Calculated properties

When Zr6CoAl2 (P-62m) is calculated with GGA-PBE, the theoretical electronic band gap is 0.00 eV.
When orthorhombic MnCoPtNi (Pmm2) is calculated with PET-OMat-S (machine-learned potential) (remark: without LO-TO splitting), the top zone-centre optical mode is 232 1/cm.
We ran PBEsol+SOC on orthorhombic InB4Ge (Pmmm) and found that its N(E) within ~0.2 eV of E_F is 0.295 states/eV per atom.
When rhombohedral Sn2SeTe (R-3m) is calculated with SevenNet-0 (machine-learned potential), the bulk elastic modulus is 37 GPa.
When rhombohedral Al2NP (R3m) (+3% (0001) biaxial strain, out-of-plane dimension fixed) is calculated with GGA-PBEsol (remark: without LO-TO splitting), the top zone-centre optical mode is 621 1/cm.
We ran GGA-PBE on tetragonal TaWO4 (I4_1md) (remark: doubtful: it includes the strain energy of another functional's geometry) and found that its formation energy is -2.30 eV/atom.
When WMo2VS8 (Pmm2) is calculated with PBE+D3(BJ), the longest S–X distance (X = first-shell neighbor) is 2.406 Å.
When ZrGeO4 (I-4m2) is calculated with GGA-PBEsol (remark: doubtful), the harmonic mean of the directional hole effective masses is 5.960 m_e.
We ran GGA-PBE on hexagonal TiTa (P-6m2) and found that its mean atomic volume is 18.0 Å³ per atom.
We ran GGA-PBE on Zn2SSe (P-4m2) (+3% biaxial strain in the (001) plane, other dimensions held) (remark: without LO-TO splitting) and found that its top zone-centre optical mode is 246 1/cm.
We ran PET-OMat-S+D3(BJ) (machine-learned potential) on tetragonal In2GaPAs2 (I-4m2) (remark: without LO-TO splitting) and found that its top zone-centre optical mode is 312 1/cm.
When rhombohedral SiSn (R-3m) is calculated with GFN1-xTB (tight binding), the mean atomic volume is 27.4 Å³ per atom.
We ran GGA-PBE on tetragonal gadolinium cuprate (I4/mmm) ((001) plane strained biaxially by -1.5%) and found that its length of lattice vector a is 3.854 Å, its unit cell dimension c is 12.06 Å, its ρ is 8.195 g/cm3, its mean nearest-neighbor separation is 2.124 Å, its d_min(Cu–first shell) is 1.927 Å and its longest Cu–X distance (X = first-shell neighbor) is 1.927 Å. In the lab, unstrained Gd2CuO4 (tetragonal, I4/mmm) shows a = 3.89, c = 11.85 Å.
When orthorhombic K4VBi2 (Cmcm) is calculated with GGA-PBE, the mean atomic volume is 42.8 Å³ per atom.
We ran LDA on tetragonal potassium niobium oxide (P4mm) (-2.25% strain along [110], no Poisson relaxation) (remark: doubtful) and found that its electron effective mass m* is 0.39 m_e.
We ran GFN1-xTB (tight binding) on cubic SiGe3C4 (P-43m) (+2% uniaxial strain parallel to [001]) and found that its theoretical minimum direct band gap is 2.871 eV.